Computed values

## 4H-carborundum, Pd$_{C}$, substitutional site 2b, coordination number 4 with Si ligands, mean bond length at the site 1.88 Å
DFT-HSE06 results
zero phonon line (hole capture at charge +1): 1.66 eV
relaxation energy (hole capture at charge +1): 0.53 eV
mean phonon energy (hole capture at charge +1): 66 meV
classical barrier to nonradiative capture (hole capture at charge +1): 0.60 eV
emission peak if radiative (hole capture at charge +1): 1.13 eV
emission width at 300 K (hole capture at charge +1): 0.48 eV

## rutile tin(IV) oxide, Cu$_{Sn}$
DD-RSH-CAM results
remark: this method missed its lab check on levels
zero phonon line (electron capture at charge 0): 2.13 eV
relaxation energy (electron capture at charge 0): 1.24 eV
mean phonon energy (electron capture at charge 0): 49 meV
lower bound on the Huang Rhys factor (electron capture at charge 0): 25.3
classical barrier to nonradiative capture (electron capture at charge 0): 0.16 eV
emission peak if radiative (electron capture at charge 0): 0.90 eV

## corundum (aluminum(III) oxide), Cr$_{i}$
r2SCAN with HSE06 band edges results
remark: a lower state may be missing; the guest may have taken a host atom's site; an unsure finite-size correction
zero phonon line (electron capture at charge +3): 4.24 eV
relaxation energy (electron capture at charge +3): 2.49 eV
emission width at 300 K (electron capture at charge +3): 0.95 eV

## α-trisilicon tetranitride in P31c, P$_{i}$
r2SCAN with HSE06 band edges results
remark: a lower state may be missing
zero phonon line (hole capture at charge -1): 3.52 eV
relaxation energy (hole capture at charge -1): 1.15 eV
mean phonon energy (hole capture at charge -1): 64 meV
lower bound on the Huang Rhys factor (hole capture at charge -1): 18.0
classical barrier to nonradiative capture (hole capture at charge -1): 1.22 eV
emission width at 300 K (hole capture at charge -1): 0.70 eV

## monoclinic ZrO2 in P21/c, interstitial Mo
DFT-HSE06 results
remark: a lower state may be missing; this method missed its lab check on levels
zero phonon line (hole capture at charge +2): 2.84 eV
relaxation energy (hole capture at charge +2): 1.42 eV
mean phonon energy (hole capture at charge +2): 45 meV
classical barrier to nonradiative capture (hole capture at charge +2): 0.36 eV
emission peak if radiative (hole capture at charge +2): 1.42 eV
emission width at 300 K (hole capture at charge +2): 0.71 eV

## HfSiO$_{4}$ (hafnium(IV) silicate) in I4$_{1}$/amd, As$_{O}$
DFT-HSE06 results
remark: not checked against measurements
zero phonon line (hole capture at charge -1): 4.30 eV
relaxation energy (hole capture at charge -1): 1.07 eV
mean phonon energy (hole capture at charge -1): 65 meV
classical barrier to nonradiative capture (hole capture at charge -1): 2.43 eV
emission peak if radiative (hole capture at charge -1): 3.23 eV
emission width at 300 K (hole capture at charge -1): 0.67 eV

## 2H-moly disulfide in P6$_{3}$/mmc, Ru$_{Mo}$
r2SCAN+rVV10 with HSE06 band edges results
zero phonon line (electron capture at charge +1): 0.93 eV
relaxation energy (electron capture at charge +1): 0.16 eV
mean phonon energy (electron capture at charge +1): 23 meV
lower bound on the Huang Rhys factor (electron capture at charge +1): 6.7
classical barrier to nonradiative capture (electron capture at charge +1): 0.96 eV
emission width at 300 K (electron capture at charge +1): 0.22 eV

## ferroelectric LiTaO3 in R3c, Ru on Li's site
r2SCAN with HSE06 band edges results
zero phonon line (electron capture at charge +3): 2.85 eV
relaxation energy (electron capture at charge +3): 0.83 eV
mean phonon energy (electron capture at charge +3): 72 meV
lower bound on the Huang Rhys factor (electron capture at charge +3): 11.5
classical barrier to nonradiative capture (electron capture at charge +3): 1.24 eV
emission width at 300 K (electron capture at charge +3): 0.61 eV

## GeAsSe in Pnna, I$_{Se}$
r2SCAN+rVV10 with HSE06 band edges results
remark: this method missed its lab check on levels
zero phonon line (hole capture at charge -1): 1.48 eV
relaxation energy (hole capture at charge -1): 0.29 eV
mean phonon energy (hole capture at charge -1): 16 meV
lower bound on the Huang Rhys factor (hole capture at charge -1): 17.3
classical barrier to nonradiative capture (hole capture at charge -1): 1.26 eV
emission width at 300 K (hole capture at charge -1): 0.29 eV

## In$_{3}$AlAs$_{4}$ in P$\bar{4}$3m, Cu$_{In}$, ordered alloy
r2SCAN+rVV10 with HSE06 band edges results
remark: this method missed its lab check on levels
zero phonon line (hole capture at charge -2): 0.73 eV
relaxation energy (hole capture at charge -2): 0.10 eV
emission width at 300 K (hole capture at charge -2): 0.17 eV

## Pb$_{2}$ZrTiO$_{6}$ (lead zirconate titanate 50/50) in R3m, Cr$_{Zr}$
DD-RSH-CAM results
remark: a charge may not be stable; this method missed its lab check on levels
zero phonon line (electron capture at charge 0): 3.87 eV
relaxation energy (electron capture at charge 0): 1.46 eV
mean phonon energy (electron capture at charge 0): 78 meV
classical barrier to nonradiative capture (electron capture at charge 0): 0.99 eV
emission peak if radiative (electron capture at charge 0): 2.40 eV
emission width at 300 K (electron capture at charge 0): 0.84 eV

## BN in F-43m, Co on B's site
DD-RSH-CAM results
remark: this method missed its lab check on levels
zero phonon line (electron capture at charge 0): 4.15 eV
relaxation energy (electron capture at charge 0): 0.44 eV
mean phonon energy (electron capture at charge 0): 141 meV
lower bound on the Huang Rhys factor (electron capture at charge 0): 3.1
classical barrier to nonradiative capture (electron capture at charge 0): 7.86 eV
emission peak if radiative (electron capture at charge 0): 3.72 eV